Computed values

gas-phase dissociation Ni(CO)3(NMe3)⁺ → Ni(CO)2(NMe3) + CO⁺ / ωB97M-V//ωB97X-D3(BJ) (remark: not checked against measurements; the double hybrid and the other functionals disagree) / dissociation energy D_0 8.65 eV
OH-terminated amorphous SiO2 (4.1 OH nm⁻²), N atom (in C11H24N3Zr; bonded to H, 2 C and Zr; donating an H bond to O) of reacted ZrCp(NMe2)3 (turned into C11H24N3Zr (with H from the slab, on O)), at a coverage of 0.69/nm² / HSE06 ΔSCF on r2SCAN+rVV10 geometries (remark: its lab check passed, but had no case like this; one small patch, and a learned potential made the glass; the surface is metastable, as it has a lower form; other products may be lower) / EB(N 1s) (adsorbate-free surface E_vac = 0, calibrated to one experimental line) 404.86 eV
tetragonal P42/nmc HfO2 with Ca substituting 3.12% of the cation sites and charge-compensating vacancies on 1.56% of the O sites, epitaxially strained to the (111) plane of the polar phase at +1% biaxial strain, in its own lowest-energy orientation, single Hf31CaO63 SQS / LDA (remark: not checked against measurements; the tetragonal cell is distorted, and is tetragonal only on average) / shortest cell edge in the pseudocubic setting 5.017 angstrom / bpc (apc ≤ bpc ≤ cpc) 5.048 angstrom / max(apc, bpc, cpc) 5.116 angstrom
SiFI_ads → SiF_ads + I_ads on silicon-terminated TaSi2(10-12) / rev-vdW-DF2 / d(Si–I) at the transition state for the bond being cleaved 3.05 angstrom / magnitude of the imaginary vibrational wavenumber at the saddle point, slab kept rigid 99 cm^-1 / net QTAIM charge on the adsorbate in the transition state -0.41 e / zero-point energy correction to the forward activation energy -0.01 eV